Calculated properties

clean TiN(100) surface, RuO4 adsorbed on a full inhibitor layer of 3-hexyne (bound by hexyne → C6H9* + ½ H2; 2.8 per nm²), slab cell with a surface area of 1.78 nm²; r²SCAN+rVV10 (remark: its electronic state is in doubt); shortest adsorbate–surface O–Ti distance (O of the adsorbate, Ti of the surface) 1.76 Å; height of the precursor's Ru relative to the undisturbed layer's topmost non-H atom -1.5 Å; net Bader charge of the adsorbed molecule -1.67 e